Simulation summary

potassium lanthanum niobium oxide (KLaNb₂O₆) (P4/mmm) / PBEsol / density of states within about 0.2 eV of the Fermi level 0.277 states/eV per atom
ScYN2 (P3m1) / PBE / formation energy -1.90 eV per atom